Simulation summary

Ta6C5 in C2/m, No. 12 was studied in r2SCAN, where its imaginary part of the interband dielectric function at 0.5 eV equals 67, its imaginary part of the interband dielectric function at 0.75 eV equals 47, its imaginary part of the interband dielectric function at 1 eV equals 35, its imaginary part of the interband dielectric function at 1.25 eV equals 36, its imaginary part of the interband dielectric function at 1.5 eV equals 37 and its imaginary part of the interband dielectric function at 2 eV equals 28.

La3NiSn7 in Amm2 was studied in r2SCAN, where its imaginary part of the interband dielectric function at 0.5 eV equals 77, its imaginary part of the interband dielectric function at 0.75 eV equals 51, its imaginary part of the interband dielectric function at 1 eV equals 43, its imaginary part of the interband dielectric function at 1.25 eV equals 36, its imaginary part of the interband dielectric function at 1.5 eV equals 28 and its imaginary part of the interband dielectric function at 2 eV equals 21.

Within r2SCAN, Ti3Al5 in P4/mmm, No. 123 is found to have an imaginary part of the interband dielectric function at 3 eV of 14 and an imaginary part of the interband dielectric function at 5 eV of 14.

Sc3Au in Immm, No. 71 was studied in r2SCAN, where its imaginary part of the interband dielectric function at 0.5 eV equals 53, its imaginary part of the interband dielectric function at 0.75 eV equals 51, its imaginary part of the interband dielectric function at 1 eV equals 35, its imaginary part of the interband dielectric function at 1.25 eV equals 22, its imaginary part of the interband dielectric function at 1.5 eV equals 18 and its imaginary part of the interband dielectric function at 2 eV equals 13.

Within r2SCAN, ZrTi3Ru4 in Pmmm, No. 47 is found to have an imaginary part of the interband dielectric function at 0.5 eV of 19, an imaginary part of the interband dielectric function at 0.75 eV of 21, an imaginary part of the interband dielectric function at 1 eV of 20, an imaginary part of the interband dielectric function at 1.25 eV of 20, an imaginary part of the interband dielectric function at 1.5 eV of 21 and an imaginary part of the interband dielectric function at 2 eV of 34.

Chevrel phase ErMo6S8 was studied in r2SCAN, where its imaginary part of the interband dielectric function at 0.5 eV equals 7.8, its imaginary part of the interband dielectric function at 0.75 eV equals 3.1, its imaginary part of the interband dielectric function at 1 eV equals 2.1, its imaginary part of the interband dielectric function at 1.25 eV equals 1.7, its imaginary part of the interband dielectric function at 1.5 eV equals 4.3 and its imaginary part of the interband dielectric function at 2 eV equals 15.

VW4Cr in P4/mmm, No. 123 was studied in r2SCAN, where its imaginary part of the interband dielectric function at 0.5 eV equals 25, its imaginary part of the interband dielectric function at 0.75 eV equals 28, its imaginary part of the interband dielectric function at 1 eV equals 38, its imaginary part of the interband dielectric function at 1.25 eV equals 38, its imaginary part of the interband dielectric function at 1.5 eV equals 34 and its imaginary part of the interband dielectric function at 2 eV equals 28.

Within r2SCAN, Ti2MoPd in Fm-3m, No. 225 is found to have an imaginary part of the interband dielectric function at 3 eV of 21 and an imaginary part of the interband dielectric function at 5 eV of 9.9.

Tm4Ir7Ge6 in Im-3m, No. 229 was studied in r2SCAN, where its imaginary part of the interband dielectric function at 3 eV equals 19 and its imaginary part of the interband dielectric function at 5 eV equals 10.

Co3Ga in Pmmn, No. 59 was studied in r2SCAN, where its imaginary part of the interband dielectric function at 0.5 eV equals 67, its imaginary part of the interband dielectric function at 0.75 eV equals 48, its imaginary part of the interband dielectric function at 1 eV equals 39, its imaginary part of the interband dielectric function at 1.25 eV equals 35, its imaginary part of the interband dielectric function at 1.5 eV equals 33 and its imaginary part of the interband dielectric function at 2 eV equals 19.

LuAlB4 in Pbam, No. 55 was studied in r2SCAN, where its imaginary part of the interband dielectric function at 3 eV equals 11 and its imaginary part of the interband dielectric function at 5 eV equals 9.4.

Ni8GaSb2 in C2/m was studied in r2SCAN, where its imaginary part of the interband dielectric function at 3 eV equals 9.2 and its imaginary part of the interband dielectric function at 5 eV equals 10.

Within r2SCAN, Pd2PtAu9 in P4/mmm is found to have an imaginary part of the interband dielectric function at 0.5 eV of 6.1, an imaginary part of the interband dielectric function at 0.75 eV of 5.3, an imaginary part of the interband dielectric function at 1 eV of 15, an imaginary part of the interband dielectric function at 1.25 eV of 20, an imaginary part of the interband dielectric function at 1.5 eV of 19 and an imaginary part of the interband dielectric function at 2 eV of 13.

Within r2SCAN+U, Ni3O4 in Fd-3m is found to have an imaginary part of the interband dielectric function at 0.5 eV of 7.6, an imaginary part of the interband dielectric function at 0.75 eV of 1.8, an imaginary part of the interband dielectric function at 1 eV of 3.2, an imaginary part of the interband dielectric function at 1.25 eV of 7.0, an imaginary part of the interband dielectric function at 1.5 eV of 7.2 and an imaginary part of the interband dielectric function at 2 eV of 6.2.

Within r2SCAN, Sr3Mg2Al9 in Immm, No. 71 is found to have an imaginary part of the interband dielectric function at 0.5 eV of 51, an imaginary part of the interband dielectric function at 0.75 eV of 31, an imaginary part of the interband dielectric function at 1 eV of 29, an imaginary part of the interband dielectric function at 1.25 eV of 28, an imaginary part of the interband dielectric function at 1.5 eV of 28 and an imaginary part of the interband dielectric function at 2 eV of 29.

Within r2SCAN, Ta3RuPt2 in Pmma, No. 51 is found to have an imaginary part of the interband dielectric function at 3 eV of 18 and an imaginary part of the interband dielectric function at 5 eV of 13.